DFT results

* NbW$_2$Al in No. 141: TM (remark: doubtful: it includes the strain energy of another functional's geometry) ΔE vs. I4/mmm order -13.44 meV atom⁻¹
* SrMg$_2$Zn$_6$ in No. 71: r²SCAN+SOC DOS near E$_F$ (about ±0.2 eV) 0.371 states/eV per atom
* WSbBi in I4/mmm, +1.6% uniaxial strain along [001]: SG4 DOS near E$_F$ (about ±0.2 eV) 0.447 states/eV per atom
* NiAuAgSn$_2$ in No. 156, keeping the PdAuAgSn$_2$ lattice: optB88-vdW DOS near E$_F$ (about ±0.2 eV) 0.381 states/eV per atom